Calculated properties

- Mg₃BiN in P6₃/mmc: r²SCAN with the gap of HSE06, with independent particles film k at 365 nm 2.73, index of refraction of the film at 365 nm 3.57